First-principles data

When an O atom (bonded to 2 Ga and 1 Zn at 1.84 to 1.95 Å) (the lower in coupling of 2 such) in a-Ga-Zn-O (cation ratio Ga:Zn = 1:1) (quenched sample no. 2, free of defects) is calculated with r²SCAN (remark: such values missed their lab check; a learned potential made the glass), the ¹⁷O quadrupole coupling constant (C_Q) is 4.83 MHz and the ηQ is 0.69.